Computed values

| Crystal | Method | Remark | Result |
|---|---|---|---|
| F-43m GaP(110) on Fddd Sc2S3(001) | r²SCAN+rVV10 | - | work of separation per unit area 1.24 J/m²; shortest interatomic distance across the interface 2.36 angstrom; interfacial dipole shift 0.645 eV |
| orthorhombic Sb2S3(100) on a chalcopyrite AgAlTe2(101) substrate | r²SCAN+rVV10 | - | work of separation per unit area 0.234 J/m²; shortest interatomic distance across the interface 2.37 angstrom; interfacial dipole shift -0.442 eV |
| Ta2O5(111)/Mo(110) interface | r²SCAN+rVV10 | this method failed a lab check: a work of adhesion's change between two substrates | interface separation energy 1.88 J/m²; work of adhesion (limited to the metal's work of cohesion) 1.88 J/m²; wetting angle 116 degrees |
| tetragonal Mn2Au(001) on a cubic Si(111) substrate | r²SCAN+rVV10 | this method failed a lab check: work of separation | work of separation per unit area 2.57 J/m² |
| C49 ZrSi2(010) on a cubic CrN(100) substrate | r²SCAN+rVV10 | this method failed a lab check: work of separation | work of separation per unit area 2.43 J/m² |
| I41/amd Sn(101) on Cmc21 WP2(010), fit 4 | r²SCAN+rVV10 | - | work of separation per unit area 1.38 J/m²; shortest interatomic distance across the interface 2.56 angstrom; ΔΦ (film relative to the substrate) -0.839 eV |
| monoclinic Ni5Ge3(100) on a cubic CsBr(110) substrate | r²SCAN+rVV10 | this method failed a lab check: work of separation | work of separation per unit area 0.617 J/m² |
| orthorhombic PtGe2(101) on a L12 ScRh3(100) substrate, lattice match 2 | r²SCAN+rVV10 | - | work of separation per unit area 3.80 J/m²; shortest interatomic distance across the interface 2.35 angstrom; ΔΦ (film relative to the substrate) -0.556 eV |
| Fm-3m NbN(100) on Cmcm CaPtO3(011) | r²SCAN+rVV10 | this method failed a lab check: work of separation | work of separation per unit area 3.20 J/m² |
| orthorhombic CaSnO3(010) on a tetragonal Hg2GeSe4(001) substrate | r²SCAN+rVV10 | - | work of separation per unit area 0.785 J/m²; shortest interatomic distance across the interface 2.12 angstrom; interfacial dipole shift 0.554 eV |
| rhombohedral LaAlO3(11-20) on a polar orthorhombic ZrO2(110) substrate | r²SCAN+rVV10 | - | work of separation per unit area 2.80 J/m²; shortest interatomic distance across the interface 1.85 angstrom; interfacial dipole shift 1.33 eV |
| trigonal Ag2F(01-11) on a tetragonal Ni3P(110) substrate | r²SCAN+rVV10 | - | work of separation per unit area 1.63 J/m²; shortest interatomic distance across the interface 2.06 angstrom; ΔΦ (film relative to the substrate) -0.222 eV |